[HISS] LiH2N (C2/c), sheet, 2 layers: calculated direct band gap = 4.779 eV, harmonic average of the effective mass of holes over crystal directions = 1.039 m_e
[HSE06+D3] Zr2Se3Te (#8), isolated sheet, 1 layer: calculated direct band gap = 0.641 eV
[HISS] IrSF (#156), isolated sheet, 4 layers: calculated direct band gap = 1.872 eV
[GW (G0W0@PBE)] (100) InCuTe2 surface (#31), 4.4 Å film: calculated direct band gap = 1.779 eV [measured: InCuTe2 (chalcopyrite, I-42d): band gap 0.94 eV (single crystal, 1.1e+17 carriers per cm³, 300 K, p-type, as-grown with slight In excess, optical absorption)]
[WC] (010) Mg6S5Se surface (#12), 16.6 Å film: calculated direct band gap = 1.688 eV
[HSE06 hybrid DFT] (100) Ag2MgGeSe4 surface (#82), 14.8 Å film: calculated direct band gap = 1.789 eV
[HISS+SOC] (100) α-UNa2O4 surface, 14.2 Å film: calculated direct band gap = 4.256 eV
[HSE06+D3] H3OBr (R3m): calculated direct band gap = 5.728 eV, harmonic average of the effective mass of holes over crystal directions = 1.495 m_e